Calculated properties

formula; case; method; remark; result
the aqueous cleavage of the Si-O bond of Si(OSiH3)3-OH (a cluster model of SiO2) by NH3; 3 further explicit waters, etchant at 1 mol/L, associative path; ωB97M-V/C-PCM//B3LYP-D4; this method missed its lab check; "Int3 adduct free energy vs. free reactants (25 °C) 79.5 kJ/mol; Gibbs free energy of the fourth transition state (Si-O bond cleavage) relative to the separated reactants at 25 °C 87.0 kJ/mol"
amorphous In-Zn-O with In:Zn = 1:3; O atom (bonded to 1 In and 3 Zn at 2.02 to 2.17 Å) (the lower in coupling of 2 such), defect-free, quenched sample 4; r²SCAN; "such values missed their lab check; a learned potential made the glass"; "¹⁷O quadrupolar coupling constant C_Q -0.57 MHz; asymmetry parameter η of the electric field gradient tensor 0.74"
Rh(CH3)(CO)2* dissociation into Rh(CO)2* and CH3* on the Al/Rh-terminated RhAl(110) surface; -; harmonic transition-state theory on optB88-vdW//rev-vdW-DF2; the same calculation in rev-vdW-DF2 missed its lab check on barriers; "log10 kf(200 °C) in s⁻¹ 7.2; log10 kf(300 °C) in s⁻¹ 8.1; log10 kf(400 °C) in s⁻¹ 8.7; base-10 logarithm of the per-site reverse rate constant in s⁻¹ at 300 °C and unit coverages 5.5"
bare Cu(111); "bis(ethylcyclopentadienyl)ruthenium adsorbed on a full inhibitor layer of ethanethiol (bound by EtSH → C2H5S* + ½ H2; 6.1 per nm²), 1.48 nm² cell"; transition-state theory on optB88-vdW//r2SCAN+rVV10; "not checked against measurements; with estimated vibrations"; base-10 logarithm of the rate constant for desorption of the intact molecule in s⁻¹ at 150 °C 12.1
clean Ru(0001) vs. β-Si3N4(0001) (6.0 OH/nm², 6.0 NH/nm²); initial uptake of RuO4 with no inhibitor, precursor at 10 Pa; transition-state theory on optB88-vdW//r2SCAN+rVV10 (no better than guessing on published processes); "r2SCAN+rVV10 missed its lab check on sticking probabilities; first steps on ideal surfaces, not a film's selectivity; the limits are for a further step that takes 1 s or no time; the slab has a lower form; this approach missed its lab check on selectivity; uptake on Ru(0001) may be too high"; "lower limit of log10 of the uptake rate on Ru(0001) over that on hydroxylated Si3N4 at 150 °C 11.9; lower limit of log10 of the uptake rate on Ru(0001) over that on hydroxylated Si3N4 at 250 °C 10.3; lower limit of log10 of the uptake rate on Ru(0001) over that on hydroxylated Si3N4 at 350 °C 9.1; upper bound on log10 of the Ru(0001):hydroxylated Si3N4 uptake-rate ratio at 150 °C 23.0; upper bound on log10 of the Ru(0001):hydroxylated Si3N4 uptake-rate ratio at 250 °C 21.8; upper bound on log10 of the Ru(0001):hydroxylated Si3N4 uptake-rate ratio at 350 °C 20.9"
tricarbonyl(2,3-dimethylbutadiene)ruthenium adsorbed on bare W(110); coverage 0.88 per nm², intact; r2SCAN+rVV10; at best metastable, as a reacted form is lower in r2SCAN+rVV10; "energy cost of deforming the surface to its adsorbed geometry 0.78 eV; molecular deformation energy on adsorption 5.51 eV; interaction term of the adsorption energy, with adsorbate and surface in their deformed geometries -12.04 eV; Ec^nl contribution to E_ads -1.17 eV"
electron-induced dipolar dissociation of gaseous Zn(SiCl3)Cl into Cl⁻ and Zn(SiCl3)⁺; -; ωB97M-V//ωB97X-D3(BJ); not checked against measurements; 0 K thermochemical limit for the reaction 8.14 eV
added boron atom in amorphous MoN; in one cell, at the highest saddle of the easiest endless path, with nearby atoms N 1.97, Mo 2.02, Mo 2.04, Mo 2.25, Mo 2.25, Mo 2.55 Å away; r²SCAN; a learned potential made the glass; "B Bader charge -0.52 e; partial atomic volume Ω_B (rough estimate) 7.1 Å3; largest displacement of any host atom (here Mo) 0.81 Å"